Relaxed structures from a DFT study of the etch step *Ga + *OH + HF(g) + NH3(g) → *Ga-F + H2O(g) + NH3(g) (HF turning OH into H2O, with NH3 as the proton's relay) on GaN(0001), with OH on three in four of the top Ga atoms and H2O on the rest

They can include metastable forms and reference structures, such as a clean host or a free molecule. Learned potentials proposed many of the starting structures, and made any amorphous part.

A slab (FGa48H28N49O12), relaxed in r2SCAN+rVV10 with the first 57 atoms held:
138
Lattice="11.0056 0 0 -5.5028 9.5311 0 0 0 27.5" pbc="T T F"
H 1.828 0.011 6
H -0.904 1.588 6.001
H 1.827 3.166 6.001
H 7.331 3.188 6
H 4.599 4.765 6.001
H 7.33 6.343 6
H 1.828 6.365 6.001
H -0.904 7.942 6.001
H 1.828 9.52 6.001
N 7.339 0.003 7.021
N 4.586 1.588 6.954
N 10.085 1.588 7.021
N 1.836 3.18 7.021
N 7.339 3.174 7.02
N -0.917 4.766 6.954
N 4.582 4.765 7.021
N -3.667 6.357 7.02
N 1.836 6.351 7.021
N -0.921 7.942 7.021
N 4.586 7.943 6.954
N -3.667 9.528 7.02
Ga 3.708 0.068 7.604
Ga 0.917 1.588 7.64
Ga 6.341 1.589 7.604
Ga 3.708 3.109 7.604
Ga -1.795 3.245 7.604
Ga 0.839 4.766 7.604
Ga 6.42 4.765 7.64
Ga -1.795 6.286 7.604
Ga 3.708 6.422 7.604
Ga 0.917 7.943 7.641
Ga 6.342 7.943 7.604
Ga 3.708 9.463 7.603
N 3.668 0 9.56
N 9.171 0 9.56
N 0.917 1.589 9.56
N 6.42 1.589 9.56
N -1.834 3.177 9.56
N 3.668 3.177 9.56
N 0.917 4.766 9.56
N 6.42 4.766 9.56
N -1.834 6.354 9.56
N 3.668 6.354 9.56
N -4.586 7.943 9.56
N 0.917 7.943 9.56
Ga 1.834 0 10.198
Ga 7.337 0 10.198
Ga -0.917 1.589 10.198
Ga 4.586 1.589 10.198
Ga 1.834 3.177 10.198
Ga 7.337 3.177 10.198
Ga -0.917 4.766 10.198
Ga 4.586 4.766 10.198
Ga -3.669 6.354 10.198
Ga 1.834 6.354 10.198
Ga -0.917 7.943 10.198
Ga 4.586 7.943 10.198
N -0.918 1.607 12.141
N 4.589 1.591 12.147
N 1.837 3.175 12.143
N 7.34 3.164 12.146
N 4.582 4.773 12.138
N 7.342 6.343 12.127
N 1.825 6.355 12.145
N -0.912 7.94 12.144
N 4.584 7.957 12.138
N -3.666 9.525 12.128
N 1.831 9.521 12.147
N -0.919 4.766 12.15
Ga 9.171 0.024 12.783
Ga 0.918 1.576 12.772
Ga 6.421 1.575 12.807
Ga -1.837 3.19 12.823
Ga 3.673 3.178 12.781
Ga 0.911 4.762 12.797
Ga 6.425 4.758 12.768
Ga -1.836 6.354 12.804
Ga 3.662 6.371 12.766
Ga -4.577 7.93 12.761
Ga 0.912 7.939 12.818
Ga -1.833 9.528 12.784
N 3.663 0.001 14.717
N 9.185 0.047 14.728
N 0.933 1.565 14.696
N 3.681 3.196 14.75
N 0.92 4.747 14.749
N 6.413 4.75 14.689
N -1.851 6.356 14.743
N 3.671 6.394 14.715
N 6.429 7.917 14.691
N 6.416 1.55 14.76
N -1.848 3.202 14.788
N 0.912 7.926 14.771
Ga 1.836 3.154 15.301
Ga 4.599 4.798 15.277
Ga 4.607 7.984 15.268
Ga -3.665 9.508 15.348
Ga -0.889 1.63 15.397
Ga 4.575 1.574 15.377
Ga 7.31 3.165 15.391
Ga -0.921 4.791 15.448
Ga 1.84 6.337 15.386
Ga 7.323 6.333 15.375
Ga -0.943 7.945 15.399
Ga 1.854 9.509 15.405
O -0.452 1.737 17.176
O 4.353 1.659 17.214
O 1.871 2.83 17.208
O 7.098 3.209 17.204
O 4.597 5.099 17.195
O -0.738 5.178 17.218
O 2.142 6.232 17.207
O 6.949 6.216 17.191
O -1.103 8.138 17.215
O 4.82 8.247 17.182
O -3.873 9.308 17.183
O 2.177 9.331 17.231
H 5.76 8.7 17.335
H 1.008 2.284 17.371
H 2.687 2.302 17.426
H 6.213 2.867 17.405
H 3.759 5.594 17.426
H 5.45 5.639 17.37
H 1.77 8.507 17.538
H -3.167 8.72 17.503
H 4.093 8.842 17.467
H 4.405 0.756 17.57
H 7.409 5.444 17.556
H 1.388 5.774 17.613
H -1.032 7.254 17.611
H -0.962 2.322 17.789
H -1.033 4.508 17.87
H 7.697 1.031 18.595
F -1.476 3.273 18.964
H 8.607 2.477 19.209
N 7.77 1.663 19.412
H 6.881 2.139 19.514
H 7.957 1.122 20.248

A slab (FGa48H28N49O12), relaxed in r2SCAN+rVV10 with the first 57 atoms held:
138
Lattice="11.0056 0 0 -5.5028 9.5311 0 0 0 27.5" pbc="T T F"
H 1.828 0.011 6
H -0.904 1.588 6.001
H 1.827 3.166 6.001
H 7.331 3.188 6
H 4.599 4.765 6.001
H 7.33 6.343 6
H 1.828 6.365 6.001
H -0.904 7.942 6.001
H 1.828 9.52 6.001
N 7.339 0.003 7.021
N 4.586 1.588 6.954
N 10.085 1.588 7.021
N 1.836 3.18 7.021
N 7.339 3.174 7.02
N -0.917 4.766 6.954
N 4.582 4.765 7.021
N -3.667 6.357 7.02
N 1.836 6.351 7.021
N -0.921 7.942 7.021
N 4.586 7.943 6.954
N -3.667 9.528 7.02
Ga 3.708 0.068 7.604
Ga 0.917 1.588 7.64
Ga 6.341 1.589 7.604
Ga 3.708 3.109 7.604
Ga -1.795 3.245 7.604
Ga 0.839 4.766 7.604
Ga 6.42 4.765 7.64
Ga -1.795 6.286 7.604
Ga 3.708 6.422 7.604
Ga 0.917 7.943 7.641
Ga 6.342 7.943 7.604
Ga 3.708 9.463 7.603
N 3.668 0 9.56
N 9.171 0 9.56
N 0.917 1.589 9.56
N 6.42 1.589 9.56
N -1.834 3.177 9.56
N 3.668 3.177 9.56
N 0.917 4.766 9.56
N 6.42 4.766 9.56
N -1.834 6.354 9.56
N 3.668 6.354 9.56
N -4.586 7.943 9.56
N 0.917 7.943 9.56
Ga 1.834 0 10.198
Ga 7.337 0 10.198
Ga -0.917 1.589 10.198
Ga 4.586 1.589 10.198
Ga 1.834 3.177 10.198
Ga 7.337 3.177 10.198
Ga -0.917 4.766 10.198
Ga 4.586 4.766 10.198
Ga -3.669 6.354 10.198
Ga 1.834 6.354 10.198
Ga -0.917 7.943 10.198
Ga 4.586 7.943 10.198
N 7.327 0 12.146
N -0.91 1.603 12.132
N 1.836 3.172 12.143
N 7.338 3.165 12.147
N -0.918 4.777 12.141
N 4.589 4.768 12.144
N 7.337 6.341 12.137
N 1.831 6.351 12.136
N -0.915 7.94 12.145
N 4.581 7.957 12.133
N -3.663 9.524 12.132
N 4.585 1.588 12.157
Ga 9.167 0.025 12.771
Ga 0.921 1.573 12.78
Ga 6.415 1.584 12.821
Ga -1.827 3.191 12.795
Ga 3.669 3.178 12.786
Ga 0.911 4.763 12.786
Ga 6.429 4.753 12.789
Ga -1.838 6.356 12.807
Ga 3.666 6.368 12.762
Ga 0.918 7.935 12.799
Ga 6.421 7.935 12.766
Ga -1.835 9.524 12.802
N 9.174 0.049 14.707
N 0.936 1.563 14.711
N -1.819 3.206 14.727
N 6.422 4.735 14.731
N 0.918 4.753 14.729
N 3.678 6.387 14.705
N 0.928 7.917 14.736
N 6.41 7.921 14.694
N -1.843 9.52 14.746
N 6.405 1.573 14.793
N 3.668 3.2 14.756
N -1.855 6.361 14.757
Ga 1.82 3.165 15.302
Ga 4.596 4.794 15.288
Ga 4.588 7.985 15.269
Ga -0.896 1.627 15.368
Ga 4.557 1.583 15.398
Ga 7.364 3.161 15.405
Ga -0.914 4.781 15.423
Ga 1.849 6.333 15.379
Ga 7.316 6.339 15.372
Ga -0.913 7.943 15.389
Ga -3.682 9.501 15.39
Ga 1.846 9.508 15.379
O 4.199 1.678 17.21
O -0.619 1.79 17.182
O 1.817 2.858 17.22
O 7.734 3.229 17.187
O -0.569 5.107 17.193
O 4.603 5.084 17.204
O 2.2 6.075 17.175
O 6.903 6.439 17.175
O -0.736 8.014 17.227
O 4.465 8.249 17.195
O -3.944 9.281 17.204
O 2.144 9.285 17.193
H 2.625 2.295 17.427
H 0.948 2.388 17.43
H 3.711 5.528 17.409
H 5.389 5.684 17.396
H -3.849 8.319 17.353
H 3.538 8.693 17.355
H 5.191 8.875 17.44
H -0.599 7.079 17.478
H 4.288 0.802 17.608
H 9.622 2.248 17.569
H 1.453 5.603 17.578
H 1.435 8.748 17.575
H 7.002 3.039 17.781
H -1.298 4.958 17.816
H 7.484 5.943 17.79
H -1.785 8.262 18.771
F -2.543 5.59 19.155
H -2.471 6.644 19.42
N -2.34 7.977 19.588
H -3.216 8.485 19.551
H -1.85 8.236 20.435

A slab (FGa48H28N49O12), relaxed in r2SCAN+rVV10 with the first 57 atoms held:
138
Lattice="11.0056 0 0 -5.5028 9.5311 0 0 0 27.5" pbc="T T F"
H 1.828 0.011 6
H -0.904 1.588 6.001
H 1.827 3.166 6.001
H 7.331 3.188 6
H 4.599 4.765 6.001
H 7.33 6.343 6
H 1.828 6.365 6.001
H -0.904 7.942 6.001
H 1.828 9.52 6.001
N 7.339 0.003 7.021
N 4.586 1.588 6.954
N 10.085 1.588 7.021
N 1.836 3.18 7.021
N 7.339 3.174 7.02
N -0.917 4.766 6.954
N 4.582 4.765 7.021
N -3.667 6.357 7.02
N 1.836 6.351 7.021
N -0.921 7.942 7.021
N 4.586 7.943 6.954
N -3.667 9.528 7.02
Ga 3.708 0.068 7.604
Ga 0.917 1.588 7.64
Ga 6.341 1.589 7.604
Ga 3.708 3.109 7.604
Ga -1.795 3.245 7.604
Ga 0.839 4.766 7.604
Ga 6.42 4.765 7.64
Ga -1.795 6.286 7.604
Ga 3.708 6.422 7.604
Ga 0.917 7.943 7.641
Ga 6.342 7.943 7.604
Ga 3.708 9.463 7.603
N 3.668 0 9.56
N 9.171 0 9.56
N 0.917 1.589 9.56
N 6.42 1.589 9.56
N -1.834 3.177 9.56
N 3.668 3.177 9.56
N 0.917 4.766 9.56
N 6.42 4.766 9.56
N -1.834 6.354 9.56
N 3.668 6.354 9.56
N -4.586 7.943 9.56
N 0.917 7.943 9.56
Ga 1.834 0 10.198
Ga 7.337 0 10.198
Ga -0.917 1.589 10.198
Ga 4.586 1.589 10.198
Ga 1.834 3.177 10.198
Ga 7.337 3.177 10.198
Ga -0.917 4.766 10.198
Ga 4.586 4.766 10.198
Ga -3.669 6.354 10.198
Ga 1.834 6.354 10.198
Ga -0.917 7.943 10.198
Ga 4.586 7.943 10.198
N -0.914 1.604 12.134
N 1.837 3.173 12.144
N 7.337 3.163 12.145
N -0.918 4.775 12.14
N 4.589 4.77 12.14
N 7.339 6.342 12.135
N 1.827 6.356 12.14
N -0.913 7.942 12.145
N 4.585 7.955 12.138
N -3.667 9.523 12.13
N 1.824 9.527 12.15
N 4.589 1.588 12.152
Ga 9.167 0.023 12.771
Ga 0.919 1.574 12.774
Ga 6.417 1.581 12.824
Ga -1.831 3.194 12.798
Ga 3.675 3.178 12.779
Ga 0.91 4.766 12.787
Ga 6.43 4.753 12.784
Ga -1.836 6.357 12.804
Ga 3.663 6.366 12.762
Ga -4.579 7.931 12.771
Ga 0.913 7.937 12.818
Ga -1.837 9.527 12.792
N 9.179 0.043 14.709
N 0.932 1.566 14.705
N -1.83 3.209 14.734
N 3.679 3.198 14.744
N 6.425 4.737 14.718
N 0.918 4.755 14.733
N -1.85 6.36 14.744
N 3.672 6.382 14.705
N 6.421 7.92 14.709
N -1.852 9.528 14.726
N 6.407 1.564 14.795
N 0.916 7.921 14.77
Ga 1.831 3.168 15.275
Ga 4.602 4.793 15.282
Ga 4.591 7.975 15.256
Ga -0.902 1.63 15.358
Ga 4.557 1.577 15.392
Ga 7.351 3.161 15.409
Ga -0.921 4.787 15.429
Ga 1.843 6.332 15.396
Ga 7.328 6.335 15.382
Ga -0.938 7.946 15.402
Ga -3.677 9.511 15.376
Ga 1.853 9.506 15.402
O 4.188 1.638 17.208
O -0.578 1.828 17.158
O 1.887 2.902 17.193
O 7.587 3.227 17.217
O 4.635 5.069 17.197
O -0.778 5.237 17.19
O 2.228 6.134 17.189
O 6.991 6.269 17.205
O -1.03 8.175 17.218
O 4.601 8.215 17.185
O 2.238 9.345 17.204
O -3.96 9.368 17.216
H 2.7 2.317 17.376
H 1.022 2.444 17.411
H 3.777 5.548 17.426
H 5.468 5.616 17.391
H 3.747 8.728 17.391
H 5.432 8.739 17.392
H -3.37 8.666 17.536
H 4.238 0.734 17.559
H 9.675 2.242 17.608
H 7.541 5.567 17.588
H 1.48 5.727 17.648
H -0.967 7.295 17.626
H 6.909 2.75 17.707
H 1.568 8.823 17.663
H -0.679 4.54 17.859
H 1.059 0.893 18.936
F -0.235 3.609 19.393
H 0.246 2.727 19.552
N 0.933 1.428 19.797
H 1.844 1.544 20.225
H 0.375 0.863 20.427

A slab (FGa48H28N49O12), relaxed in r2SCAN+rVV10 with the first 57 atoms held:
138
Lattice="11.0056 0 0 -5.5028 9.5311 0 0 0 27.5" pbc="T T F"
H 1.828 0.011 6
H -0.904 1.588 6.001
H 1.827 3.166 6.001
H 7.331 3.188 6
H 4.599 4.765 6.001
H 7.33 6.343 6
H 1.828 6.365 6.001
H -0.904 7.942 6.001
H 1.828 9.52 6.001
N 7.339 0.003 7.021
N 4.586 1.588 6.954
N 10.085 1.588 7.021
N 1.836 3.18 7.021
N 7.339 3.174 7.02
N -0.917 4.766 6.954
N 4.582 4.765 7.021
N -3.667 6.357 7.02
N 1.836 6.351 7.021
N -0.921 7.942 7.021
N 4.586 7.943 6.954
N -3.667 9.528 7.02
Ga 3.708 0.068 7.604
Ga 0.917 1.588 7.64
Ga 6.341 1.589 7.604
Ga 3.708 3.109 7.604
Ga -1.795 3.245 7.604
Ga 0.839 4.766 7.604
Ga 6.42 4.765 7.64
Ga -1.795 6.286 7.604
Ga 3.708 6.422 7.604
Ga 0.917 7.943 7.641
Ga 6.342 7.943 7.604
Ga 3.708 9.463 7.603
N 3.668 0 9.56
N 9.171 0 9.56
N 0.917 1.589 9.56
N 6.42 1.589 9.56
N -1.834 3.177 9.56
N 3.668 3.177 9.56
N 0.917 4.766 9.56
N 6.42 4.766 9.56
N -1.834 6.354 9.56
N 3.668 6.354 9.56
N -4.586 7.943 9.56
N 0.917 7.943 9.56
Ga 1.834 0 10.198
Ga 7.337 0 10.198
Ga -0.917 1.589 10.198
Ga 4.586 1.589 10.198
Ga 1.834 3.177 10.198
Ga 7.337 3.177 10.198
Ga -0.917 4.766 10.198
Ga 4.586 4.766 10.198
Ga -3.669 6.354 10.198
Ga 1.834 6.354 10.198
Ga -0.917 7.943 10.198
Ga 4.586 7.943 10.198
N 7.336 -0.001 12.139
N -0.914 1.605 12.139
N 4.578 1.589 12.142
N 1.839 3.172 12.144
N -0.915 4.767 12.142
N 1.831 6.349 12.139
N 7.339 6.338 12.14
N -0.911 7.947 12.133
N 4.58 7.952 12.138
N -3.672 9.521 12.13
N 7.333 3.177 12.156
N 4.593 4.772 12.15
Ga 9.173 0.02 12.777
Ga 0.922 1.575 12.778
Ga 6.408 1.581 12.788
Ga -1.833 3.191 12.803
Ga 3.676 3.181 12.791
Ga 0.915 4.76 12.791
Ga 6.422 4.764 12.821
Ga -1.827 6.361 12.787
Ga 3.664 6.363 12.783
Ga 0.919 7.938 12.789
Ga 6.42 7.927 12.771
Ga -1.841 9.526 12.785
N 9.18 0.046 14.722
N 0.931 1.563 14.709
N 6.39 1.567 14.734
N 3.683 3.192 14.748
N 0.922 4.744 14.743
N -1.816 6.371 14.712
N 3.664 6.386 14.727
N 0.927 7.932 14.722
N 6.41 7.907 14.701
N -1.856 9.522 14.72
N -1.839 3.205 14.764
N 6.42 4.756 14.79
Ga 1.844 3.158 15.301
Ga 4.588 7.97 15.289
Ga 1.838 9.513 15.347
Ga -0.893 1.625 15.376
Ga 4.555 1.573 15.374
Ga 7.322 3.148 15.353
Ga -0.913 4.8 15.405
Ga 4.579 4.803 15.393
Ga 1.833 6.349 15.384
Ga -3.642 6.36 15.399
Ga -0.912 7.953 15.377
Ga -3.683 9.493 15.369
O 7.553 0.08 17.189
O 4.239 1.511 17.218
O -0.497 1.789 17.176
O 1.84 2.809 17.216
O 7.286 2.8 17.204
O 4.389 4.974 17.213
O -0.814 5.202 17.199
O 1.98 6.254 17.206
O -3.519 6.515 17.214
O -0.772 8.274 17.184
O 4.693 8.305 17.195
O -3.96 9.289 17.196
H 7.276 1.814 17.319
H 5.596 8.813 17.344
H 2.609 2.204 17.403
H 0.946 2.318 17.375
H 3.537 5.434 17.402
H -3.554 8.43 17.439
H 4.258 0.564 17.466
H 1.177 5.831 17.548
H -2.681 6.112 17.489
H 3.929 8.85 17.478
H 1.368 9.054 17.595
H -0.777 7.439 17.67
H -1.125 2.225 17.774
H -1.112 4.519 17.824
H 8.145 3.183 18.034
H 4.854 4.176 18.28
H 4.952 2.509 18.494
F 8.905 3.405 18.774
N 5.186 3.386 19.007
H 6.19 3.445 19.145
H 4.695 3.44 19.89

A slab (FGa48H28N49O12), relaxed in r2SCAN+rVV10 with the first 57 atoms held:
138
Lattice="11.0056 0 0 -5.5028 9.5311 0 0 0 27.5" pbc="T T F"
H 1.828 0.011 6
H -0.904 1.588 6.001
H 1.827 3.166 6.001
H 7.331 3.188 6
H 4.599 4.765 6.001
H 7.33 6.343 6
H 1.828 6.365 6.001
H -0.904 7.942 6.001
H 1.828 9.52 6.001
N 7.339 0.003 7.021
N 4.586 1.588 6.954
N 10.085 1.588 7.021
N 1.836 3.18 7.021
N 7.339 3.174 7.02
N -0.917 4.766 6.954
N 4.582 4.765 7.021
N -3.667 6.357 7.02
N 1.836 6.351 7.021
N -0.921 7.942 7.021
N 4.586 7.943 6.954
N -3.667 9.528 7.02
Ga 3.708 0.068 7.604
Ga 0.917 1.588 7.64
Ga 6.341 1.589 7.604
Ga 3.708 3.109 7.604
Ga -1.795 3.245 7.604
Ga 0.839 4.766 7.604
Ga 6.42 4.765 7.64
Ga -1.795 6.286 7.604
Ga 3.708 6.422 7.604
Ga 0.917 7.943 7.641
Ga 6.342 7.943 7.604
Ga 3.708 9.463 7.603
N 3.668 0 9.56
N 9.171 0 9.56
N 0.917 1.589 9.56
N 6.42 1.589 9.56
N -1.834 3.177 9.56
N 3.668 3.177 9.56
N 0.917 4.766 9.56
N 6.42 4.766 9.56
N -1.834 6.354 9.56
N 3.668 6.354 9.56
N -4.586 7.943 9.56
N 0.917 7.943 9.56
Ga 1.834 0 10.198
Ga 7.337 0 10.198
Ga -0.917 1.589 10.198
Ga 4.586 1.589 10.198
Ga 1.834 3.177 10.198
Ga 7.337 3.177 10.198
Ga -0.917 4.766 10.198
Ga 4.586 4.766 10.198
Ga -3.669 6.354 10.198
Ga 1.834 6.354 10.198
Ga -0.917 7.943 10.198
Ga 4.586 7.943 10.198
N -0.917 1.604 12.133
N 4.588 1.586 12.149
N 1.837 3.166 12.138
N 7.329 3.171 12.143
N -0.916 4.774 12.142
N 4.583 4.772 12.139
N -3.659 6.343 12.148
N 1.832 6.353 12.139
N -0.914 7.947 12.142
N 4.589 7.948 12.142
N -3.673 9.527 12.138
N 1.832 9.527 12.14
Ga 9.172 0.017 12.77
Ga 0.911 1.581 12.786
Ga 6.421 1.578 12.806
Ga -1.84 3.192 12.791
Ga 3.673 3.177 12.78
Ga 0.918 4.756 12.781
Ga 6.414 4.757 12.786
Ga -1.819 6.362 12.809
Ga 3.663 6.364 12.781
Ga -4.579 7.933 12.78
Ga 0.917 7.94 12.799
Ga -1.841 9.529 12.795
N 3.649 0.001 14.733
N 9.188 0.031 14.701
N 0.91 1.575 14.724
N 3.678 3.191 14.729
N 9.152 3.208 14.724
N 0.93 4.738 14.718
N 6.4 4.748 14.728
N 3.668 6.382 14.734
N 0.924 7.929 14.733
N 6.429 7.915 14.733
N 6.422 1.559 14.766
N -1.812 6.371 14.766
Ga 1.839 3.155 15.308
Ga 4.583 4.787 15.345
Ga 7.348 6.324 15.334
Ga 4.593 7.971 15.288
Ga -0.924 1.628 15.373
Ga 4.578 1.583 15.366
Ga 7.333 3.16 15.383
Ga -0.905 4.766 15.41
Ga 1.823 6.341 15.373
Ga -0.898 7.966 15.42
Ga -3.678 9.519 15.383
Ga 1.863 9.501 15.382
O 4.399 1.708 17.208
O -0.814 1.825 17.191
O 2.04 2.772 17.222
O 7.342 3.297 17.223
O -0.687 4.886 17.216
O 4.213 4.853 17.203
O 1.987 6.084 17.19
O 7.259 6.087 17.179
O 4.59 8.26 17.214
O -0.64 8.353 17.19
O 2.215 9.326 17.188
O -4.048 9.52 17.193
H 3.295 5.301 17.326
H 2.976 2.355 17.358
H 7.378 5.132 17.386
H 3.698 8.725 17.396
H 5.368 8.874 17.393
H 4.488 0.796 17.542
H 1.401 2.072 17.48
H 1.157 5.68 17.509
H 9.307 1.955 17.562
H 6.597 2.801 17.593
H -0.722 3.994 17.591
H 1.485 8.841 17.604
H -1.233 7.912 17.819
H -3.488 8.951 17.753
H 4.804 5.153 18.035
H -3.197 6.857 18.024
F -2.822 7.594 18.708
H 5.766 6.582 19.133
N 5.425 5.645 19.321
H 6.221 5.097 19.626
H 4.768 5.695 20.091

A slab (FGa48H28N49O12), relaxed in r2SCAN+rVV10 with the first 57 atoms held:
138
Lattice="11.0056 0 0 -5.5028 9.5311 0 0 0 27.5" pbc="T T F"
H 1.828 0.011 6
H -0.904 1.588 6.001
H 1.827 3.166 6.001
H 7.331 3.188 6
H 4.599 4.765 6.001
H 7.33 6.343 6
H 1.828 6.365 6.001
H -0.904 7.942 6.001
H 1.828 9.52 6.001
N 7.339 0.003 7.021
N 4.586 1.588 6.954
N 10.085 1.588 7.021
N 1.836 3.18 7.021
N 7.339 3.174 7.02
N -0.917 4.766 6.954
N 4.582 4.765 7.021
N -3.667 6.357 7.02
N 1.836 6.351 7.021
N -0.921 7.942 7.021
N 4.586 7.943 6.954
N -3.667 9.528 7.02
Ga 3.708 0.068 7.604
Ga 0.917 1.588 7.64
Ga 6.341 1.589 7.604
Ga 3.708 3.109 7.604
Ga -1.795 3.245 7.604
Ga 0.839 4.766 7.604
Ga 6.42 4.765 7.64
Ga -1.795 6.286 7.604
Ga 3.708 6.422 7.604
Ga 0.917 7.943 7.641
Ga 6.342 7.943 7.604
Ga 3.708 9.463 7.603
N 3.668 0 9.56
N 9.171 0 9.56
N 0.917 1.589 9.56
N 6.42 1.589 9.56
N -1.834 3.177 9.56
N 3.668 3.177 9.56
N 0.917 4.766 9.56
N 6.42 4.766 9.56
N -1.834 6.354 9.56
N 3.668 6.354 9.56
N -4.586 7.943 9.56
N 0.917 7.943 9.56
Ga 1.834 0 10.198
Ga 7.337 0 10.198
Ga -0.917 1.589 10.198
Ga 4.586 1.589 10.198
Ga 1.834 3.177 10.198
Ga 7.337 3.177 10.198
Ga -0.917 4.766 10.198
Ga 4.586 4.766 10.198
Ga -3.669 6.354 10.198
Ga 1.834 6.354 10.198
Ga -0.917 7.943 10.198
Ga 4.586 7.943 10.198
N -0.918 1.607 12.141
N 4.589 1.591 12.147
N 1.837 3.175 12.143
N 7.339 3.164 12.146
N 4.582 4.773 12.138
N 7.342 6.343 12.127
N 1.825 6.354 12.146
N -0.912 7.94 12.144
N 4.584 7.957 12.138
N -3.666 9.525 12.127
N 1.831 9.521 12.147
N -0.919 4.766 12.15
Ga 9.171 0.024 12.783
Ga 0.918 1.576 12.772
Ga 6.421 1.575 12.807
Ga -1.837 3.19 12.823
Ga 3.673 3.178 12.781
Ga 0.911 4.762 12.797
Ga 6.425 4.758 12.768
Ga -1.836 6.354 12.803
Ga 3.662 6.371 12.766
Ga -4.577 7.93 12.761
Ga 0.912 7.939 12.818
Ga -1.833 9.528 12.784
N 3.663 0.002 14.716
N 9.185 0.047 14.728
N 0.933 1.565 14.696
N 3.681 3.196 14.75
N 0.919 4.747 14.749
N 6.413 4.75 14.689
N -1.851 6.356 14.742
N 3.671 6.394 14.716
N 6.429 7.917 14.69
N 6.416 1.55 14.76
N -1.848 3.202 14.788
N 0.912 7.926 14.772
Ga 1.836 3.154 15.301
Ga 4.599 4.798 15.277
Ga 4.608 7.984 15.27
Ga -3.664 9.507 15.347
Ga -0.889 1.63 15.397
Ga 4.575 1.574 15.377
Ga 7.31 3.164 15.392
Ga -0.921 4.791 15.448
Ga 1.839 6.337 15.386
Ga 7.324 6.333 15.374
Ga -0.943 7.945 15.399
Ga 1.854 9.509 15.406
O -0.449 1.739 17.175
O 4.355 1.658 17.214
O 1.864 2.832 17.207
O 7.095 3.205 17.204
O 4.599 5.1 17.195
O -0.743 5.179 17.218
O 2.142 6.236 17.207
O 6.951 6.216 17.191
O -1.109 8.136 17.215
O 4.828 8.248 17.182
O -3.872 9.305 17.182
O 2.174 9.331 17.232
H 5.773 8.7 17.332
H 0.996 2.285 17.366
H 2.678 2.303 17.43
H 6.21 2.861 17.403
H 3.763 5.597 17.427
H 5.453 5.638 17.371
H 1.778 8.5 17.535
H -3.164 8.719 17.501
H 4.105 8.845 17.47
H 4.408 0.755 17.569
H 7.417 5.449 17.558
H 1.389 5.778 17.615
H -1.036 7.252 17.61
H -0.96 2.322 17.791
H -1.035 4.507 17.87
H 7.693 1.025 18.59
F -1.479 3.27 18.96
H 8.6 2.469 19.205
N 7.768 1.657 19.409
H 6.879 2.13 19.517
H 7.962 1.114 20.243
